crystal, symmetry, system, theory, remark, result
surface reaction MoO2F2(ads) + Si(CH3)3(ads) → MoO2F(ads) + SiF(CH3)3(ads) on Mo(110), -, -, optB88-vdW//rev-vdW-DF2, this method puts whole depositions too far uphill, ΔE_rxn (species adsorbed separately) 0.13 eV
bond-breaking step that turns adsorbed CH3CCHC(CH3)O into adsorbed CH3CCHCCH3 plus oxygen adatom on Al/Ir-terminated IrAl(110), -, -, harmonic transition-state theory on RPBE//rev-vdW-DF2, -, "log10 of the forward rate constant in s⁻¹ at 200 °C 6.3; log10 of the forward rate constant in s⁻¹ at 300 °C 7.4; log10 of the forward rate constant in s⁻¹ at 400 °C 8.2; log10(k_rev/s⁻¹) at 300 °C, per site at unit coverages 2.3"
clean NiAl (110) facet, -, "reaction aniline → NHPh* + H* (by N-H scission), 0.92 nm² cell", RPBE//r2SCAN+rVV10, r2SCAN+rVV10 missed its lab check on barriers, E_a from the adsorbed state 0.88 eV; E_TS relative to the separated reactants 0.87 eV
anatase TiO2 with 1 Ca for Ti and 2 interstitial H in 16 formula units, -, "lowest arrangement found, stress-free, space group C2, the ideal anatase cell's axes a ≤ b, single domain at 0 K and fixed strain", PBEsol, the same calculation in r2SCAN+rVV10 missed its lab check, min. principal dielectric constant (static) 28.7; intermediate principal static dielectric constant 51.6; static dielectric constant ε_s (largest principal component) 56.1
isolated W adatom on W(110) with in-surface Si at a concentration of 1/4 ML, -, -, transition-state theory on r2SCAN+rVV10, not checked against measurements; the added element's arrangement is assumed, Γ_hop per path in the easiest direction at 25 °C 1.7e-12 s⁻¹; Γ_hop per path in the easiest direction at 100 °C 1.3e-07 s⁻¹; Γ_hop per path in the easiest direction at 250 °C 0.049 s⁻¹; Γ_hop per path in the easiest direction at 400 °C 60 s⁻¹
isolated system of one neutral sodium atom and one neutral argon atom, -, "lowest electronic state found, relative to the separate atoms", scalar-relativistic Hartree-Fock, not checked against measurements, interatomic potential energy U(r) at r = 2.6 Å 0.357 eV; interatomic potential energy U(r) at r = 2.8 Å 0.253 eV; interatomic potential energy U(r) at r = 3 Å 0.189 eV; interatomic potential energy U(r) at r = 3.25 Å 0.135 eV
5-layer stack of WSe2 in AbA CaC BcB CbC BaB stacking, -, "sites lettered from the bottom, anions in capitals", LDA, not checked against measurements, "valence band edge referenced to the upper vacuum level -5.093 eV; E_C − E_vac,top -4.146 eV"
NaCl-type LuS, -, -, RPBE, not checked against measurements; the phonons aren't converged, ρ₀λ product (constant mean free path approximation) 9.72 ×10⁻¹⁶ Ω m²
3-atom Cu cluster on bare bixbyite In2O3(111), -, "lowest form found, unreacted with the surface", r2SCAN+rVV10, this method missed its lab check; rests on an intact structure that is metastable against reacting with the surface, E_(N−1) + E_1 − E_N (adsorbed clusters and isolated adatom) 0.59 eV
ZrHfO4, Pc, "nearest-neighbor Ga(Hf)–F(O) pair, polar orthorhombic phase, Hf and Zr in alternate (001) planes, charge 0, on the O site with 2 Hf at 2.04 to 2.13 Å and 1 Zr at 2.17 Å", r2SCAN, such values missed their lab check, O 1s E_B(defective) − E_B(pristine) in the initial-state picture for an atom 4.0 Å from the defect centre 0.13 eV; O 1s E_B(defective) − E_B(pristine) in the initial-state picture for an atom 4.9 Å from the defect centre 0.17 eV; O 1s E_B(defective) − E_B(pristine) in the initial-state picture for an atom 5.5 Å from the defect centre -0.14 eV
gas-phase reaction SiMe3(NHEt) → SiHMe3 + HN=CHMe, -, -, transition-state theory on CCSD(T)//PBE0-D3(BJ), not checked against measurements, log10 k_uni (s⁻¹) in the high-pressure limit at 200 °C -24.3; log10 k_uni (s⁻¹) in the high-pressure limit at 300 °C -17.9; log10 k_uni (s⁻¹) in the high-pressure limit at 400 °C -13.3
diamond cubic Si, -, "nearest-neighbor C(Si)–As(Si) pair, net spin 1 μB at charge 0 and 0 μB at charge -1", DD-r2SCAN + one-dimensional multiphonon theory with HSE06 coupling, "the pair isn't bound at some charges; such values missed their lab check badly, and real capture can be far faster", electron capture cross section by direct multiphonon emission at 300 K for the defect in charge state 0 9.8e-15 cm²
amorphous InGaZnO4 (cooled at 3 K/ps), -, "O atom (bonded to 1 Ga and 2 Zn; 3.34 Å from the defect) at interstitial H (charge +1; as a hydroxyl; nearest metals Zn at 2.4 Å, Zn at 2.4 Å, In at 2.6 Å, Zn at 2.7 Å and In at 2.9 Å)", r2SCAN, such values missed their lab check; a learned potential made the glass, oxygen-17 quadrupolar coupling C_Q 5.09 MHz; asymmetry η_Q of the quadrupole coupling tensor 0.40
β-Si3N4, -, "point defect Mg(Si), neutral, 2 unpaired electrons", r2SCAN, the force constants are rough; sensitive to a small gap between the defect's levels, on-site spring constant k_min of magnesium in the most compliant direction 13.2 eV/Å²; on-site IFC of Mg (intermediate axis) 16.9 eV/Å²; on-site force constant of Mg along the stiffest direction 21.2 eV/Å²
TiN, Fm-3m, "oxygen diffusing interstitially, under 1 bar each of H2O and H2, as if the solution stayed dilute and no compound formed", r2SCAN + harmonic transition-state theory, not checked against measurements, "log10 P (permeability in atoms/m/s, T = 100 °C) -55.0; log10 P (permeability in atoms/m/s, T = 400 °C) -21.3; log10 P (permeability in atoms/m/s, T = 800 °C) -5.5"
an adlayer of atomic I on Si-terminated Mo5Si3(110), -, 1.01 nm² cell, harmonic free energies on r2SCAN+rVV10//rev-vdW-DF2, "not checked against measurements; rough, and ignores reactions", steady coverage at thermodynamic equilibrium under 10 Pa I2 at 200 °C 7.0 per nm²; steady coverage at thermodynamic equilibrium under 10 Pa I2 at 300 °C 7.0 per nm²; steady coverage at thermodynamic equilibrium under 10 Pa I2 at 400 °C 7.0 per nm²
elementary step Ti(N(CH3)2)2Cl2* + AlH3* → Ti(N(CH3)2)2Cl* + AlH3Cl* over the Al-terminated (110) surface of γ-TiAl, -, -, optB88-vdW//rev-vdW-DF2, this method puts whole depositions too far uphill; a bond is so stretched that an adsorbate may be little more than its pieces, ΔE_rxn (species adsorbed separately) -0.35 eV
a-InGaZnO (In:Ga:Zn = 5:1:3), -, metal with a share of the trapped electrons at an O vacancy (charge 0), r2SCAN, "such values missed their lab check, which had only other elements; a learned potential made the glass; some sites may ionize in a larger cell; some sites aren't minima in HSE06", "¹¹⁵In NMR quadrupolar coupling magnitude abs(C_Q), averaged over the 6 sites with 5 In–O bonds each 175 MHz"
free film of non-polar orthorhombic (Pbcn) HfO2, -, "with water at a chemical potential of -1.0 eV from a free molecule's energy at 0 K, from bulk and surface energies alone", r2SCAN on r2SCAN+rVV10 geometries, the same calculation in r2SCAN+rVV10 missed its lab check; rough under about 2 nm, thickness below which it is more stable than the monoclinic (P21/c) phase (at that phase's density) 0.68 nm
gas-phase dissociative ionization e⁻ + BH2Me → BHMe + H⁺ + 2 e⁻, -, -, ωB97M-V//ωB97X-D3(BJ), not checked against measurements, "E_th (thermochemical, 0 K) 17.92 eV"
elementary step CH2OH* → CHOH* + H* on β-Mo2N(001) (Mo/N termination), -, -, RPBE//rev-vdW-DF2, not checked against measurements; the program warned about an electronic state, ΔE_rxn (species adsorbed separately) 0.31 eV
InAs, F-43m, "coherent twin boundary on (111), a rotation twin, with 2×10²⁰ free electrons per cm³", HSE06 on r2SCAN geometries, not checked against measurements; the cell has little or no gap, fault energy per unit area 14.2 mJ/m²
AlHBr(ads) on Al3Ta(110) with Al termination, -, -, RPBE//rev-vdW-DF2, the same calculation in rev-vdW-DF2 missed its lab check, reaction energy for formation from Al(s) and HBr(g) -1.35 eV
bare Ag(111) slab, -, "recoil ejection of Ag from the surface, kick along the outward normal to the Ag atom, which has 9 Ag-Ag bonds to the surface and is outermost, 0.86 nm² cell at 0 K, one trajectory after a recoil of 3.86 eV", r2SCAN molecular dynamics, -, ΔE_pot(t = 21.95 fs) 0.25 eV; ΔE_pot(t = 39.99 fs) 0.59 eV; ΔE_pot(t = 63.16 fs) 1.12 eV; ΔE_pot(t = 89.05 fs) 1.74 eV; ΔE_pot(t = 113.88 fs) 2.27 eV; ΔE_pot(t = 148.77 fs) 2.84 eV